Computed values

Mo2Ti3WC6 (space group C2/m), neutral Ti monovacancy (V(Ti)) (site 2 of 2), 36-atom supercell | DFT-r2SCAN | average nearest-neighbor outward relaxation at the defect site 0.021 Å | maximum host-atom displacement 0.126 Å
beta-MoMgO4, Au on the Mo site (Au(Mo)) (site 1 of 2), site fraction 1/4 | DFT-HSE06 | lattice parameter a 10.87 Å | unit-cell parameter b 8.615 Å | lattice constant c 7.011 Å | mean dopant–neighbour distance over the 4 closest atoms 1.912 Å | lattice volume change on a per-atom basis -2.001 %
AgHfGe2(100) surface (space group P4/nmm), 9.6 Å thick film | rev-vdW-DF2 | WF 4.69 eV
Y2CuGeBi (space group P63/mmc), Ta on the Y site (Ta(Y)), site fraction 1/12 | OFR2 | electronic density of states near the Fermi level (within about 0.4 eV) 0.340 states/eV per atom
CdCu2GeSSe3(010) surface (space group Cm), 16.0 Å thick film | BEEF-vdW | valence band maximum below the vacuum level 5.51 eV
W3TiN4(100) surface (space group Imm2), 5.7 Å thick film | DFT-PBEsol | electronic density of states near the Fermi level (within about 0.2 eV) 0.634 states/eV per atom
americium antimonide (space group R-3m, No. 166), Zr-for-Am substitution, 1 in 14 | rVV10 | electronic density of states near the Fermi level (within about 0.4 eV) 2.033 states/eV per atom | DOS spin polarization near EF 7.52 % | net spin magnetic moment per cell 6.557 μB | maximum atom-resolved spin moment 6.224 μB
Al5IrHf (space group P4/mmm), Ta on the Hf site (Ta(Hf)), site fraction 1/4 | DFT-HSE06 | substitution energy E_sub 1.21 eV
CrNb5 (space group Cmmm) | MACE-MPA-0 (machine-learned potential) | bulk modulus 186 GPa
Pd9Zr2Ge (space group P4/mmm), Ti on the Zr site (Ti(Zr)), site fraction 1/4 | DFT-PBEsol | electronic density of states near the Fermi level (within about 0.4 eV) 0.249 states/eV per atom
BiCaO2I (space group Cmcm), N on the O site (N(O)), site fraction 1/12 | DFT-HSE06 | calculated largest spacing between adjacent energy levels near the Fermi level 1.911 eV | calculated energy gap between occupied and unoccupied states 1.674 eV | net spin magnetic moment per cell 1 μB | maximum atom-resolved spin moment 0.539 μB
Bi4Ag3YBa2 (space group P-4m2), neutral interstitial H (H(i)), 30-atom supercell | r²SCAN+D3(BJ) | electronic density of states near the Fermi level (within about 0.4 eV) 0.313 states/eV per atom
In5Ga2AlN8 (space group P3m1), neutral N vacancy (site 7 of 8), 48-atom cell | DFT-r2SCAN | average nearest-neighbor outward relaxation at the defect site -0.100 Å | maximum host-atom displacement 0.137 Å
InAuSb (space group F-43m) | DFT-HSE06 | electronic density of states near the Fermi level (within about 0.4 eV) 0.473 states/eV per atom
BiIrO4 (space group P21/c) | r²SCAN+D3(BJ) | V/N 12.4 Å3/atom
SiSn(001) surface (space group Fmmm), d_slab = 16.4 Å, hydrogen termination | HSE12s (remark: doubtful: this k-mesh is coarse for a metal) | valence band maximum below the vacuum level 4.25 eV